Computed values

PET-OMat-S (machine-learned potential) run on trigonal B4N3P [P3m1] (remark: without LO-TO splitting) finished: highest phonon wavenumber at q = 0 (without LO–TO splitting) = 1105 cm⁻¹
SevenNet-l3i5 (machine-learned potential) run on trigonal Zn2Sn2S3Se [P3m1] (remark: without LO-TO splitting) finished: highest phonon wavenumber at q = 0 (without LO–TO splitting) = 274 cm⁻¹
PET-MAD-S 1.6 (machine-learned potential) run on hexagonal ZnBaGeSb2 [P-6m2] (remark: without LO-TO splitting) finished: highest phonon wavenumber at q = 0 (without LO–TO splitting) = 201 cm⁻¹
GFN1-xTB (tight binding) run on trigonal Ge5Si3 [P3m1] (remark: without LO-TO splitting) finished: highest phonon wavenumber at q = 0 (without LO–TO splitting) = 332 cm⁻¹